DFT results

orthorhombic germanium monosulfide in Cmc21; r2SCAN+D4; ΔEf -0.3 eV/atom; vs measured: GeS (Pnma): formation enthalpy -69 kJ/mol (298 K)